Ga4SrO7 (#15), uniaxial strain ε = +1.6% along [001]
functional: r²SCAN+D4
calculated smallest direct gap: 3.283 eV

W2InAlO8 (#164)
functional: HSE12s
calculated smallest direct gap: 5.296 eV

AlCdAsSe (#160), (0001)-plane biaxial strain: -2%
functional: LDA
calculated smallest direct gap: 0.815 eV

GaSb3N3As (#156)
functional: HSE06
remark: doubtful: this method may have relaxed the cell to another structure than the given one
calculated smallest direct gap: 0.824 eV
hole mass (harmonic mean over directions): 0.620 m_e

calcium peroxide (#15), +3% [010] uniaxial strain, lateral dimensions fixed
functional: HSE06
calculated smallest direct gap: 5.305 eV

KTl2TaO4 (Cm), -1.5% biaxial strain in the (001) plane
functional: DD-RSH-CAM
calculated smallest direct gap: 4.905 eV

Ga2Mg2CaN4 (#8)
functional: evGW@r²SCAN
calculated smallest direct gap: 3.237 eV

Ga2InB2N5 (#160), at 1.5 GPa
functional: HSE06
calculated smallest direct gap: 2.236 eV